Within LAK, hexagonal Sc₆CuTeSe (P6̄) is found to have a density of states within about 0.4 eV of the Fermi energy of 0.919 states/eV per atom.
A neutral Ar interstitial in SrZnGa (Imm2) (24-atom cell) was studied in HSE06, where its density of states within about 0.4 eV of the Fermi energy equals 0.300 states/eV per atom.
Platinum-site aluminum (next to 3 Pt and 3 Te) in monoclinic Pt₂Te₃ (C2/m) (sublattice concentration 1/12) was studied in r²SCAN, where its density of states within about 0.4 eV of the Fermi energy equals 0.338 states/eV per atom.
Within r²SCAN, a neutral zirconium antisite on the platinum site (next to 4 Al and 8 Pt) in tetragonal ZrPt₆Al (P4/mmm) (periodic cell with 32 atoms) is found to have a density of states within about 0.4 eV of the Fermi energy of 0.331 states/eV per atom.
Copper-site zinc (5-fold site) in orthorhombic CaCu₂As₂ (Cmme) (sublattice concentration 1/12) was studied in r2SCAN+rVV10, where its density of states within about 0.4 eV of the Fermi energy equals 0.258 states/eV per atom.
Aluminum-site boron in B8 aluminium phosphide (sublattice concentration 1/18) was studied in PBEsol, where its density of states within about 0.4 eV of the Fermi energy equals 0.202 states/eV per atom.
Germanium-site indium in tetragonal Hf₂Ge (I4/mcm) (sublattice concentration 1/8) was studied in HSE06, where its density of states within about 0.4 eV of the Fermi energy equals 0.344 states/eV per atom.
A neutral hafnium vacancy (site 3 of 3) in orthorhombic Hf₅In₃ (Cmmm) (periodic cell with 32 atoms) was studied in N12, where its density of states within about 0.4 eV of the Fermi energy equals 0.885 states/eV per atom.